First-principles data

RuAuSb6 (space group C2/m)
functional: r²SCAN+rVV10
ΔE_f: -0.1 eV/atom

Pb16CuZr12Ti3O48 (space group P1)
functional: r2SCAN
remark: the magnetic order is undecided
largest atom-resolved magnetic moment: 1.02 μ_B
J_s: 0.02 T
magnitude of the spin polarization at the Fermi level: 16 %
energetic preference for ferromagnetism over the lowest-lying alternative ordering: 0.0 meV per magnetic atom

Rb2Li2ZrSe4 (space group C222)
functional: HSE06
calculated E_g: 3.2 eV

ordered Cd0.5Zn0.5Te (space group P-4m2), (112) surface
functional: the study of adsorption in HSE06+D4 (starting from r²SCAN+rVV10's structures)
HSE06-D4 adsorption energy of CO: -0.33 eV